First-principles data

monoclinic In2BPSb2 (C2/m); PET-MAD-S 1.6 (machine-learned potential); wavenumber of the lowest-lying optical phonon at the Brillouin zone centre (negative if imaginary) -59.28 cm^-1
InGaAlN3 (P63mc); PBEsol; mean atomic volume 12.4 Å^3/atom
orthorhombic SiSe2 (Ibam), +1.5% biaxial strain in the (100) plane; PBE+D3; ΔE vs. the undeformed cell 1.654 meV/atom; average in-plane stress (tensile positive) 0.768 GPa
Na2PtC2 (P-3m1); HSE06@PBE; calculated direct band gap 1.058 eV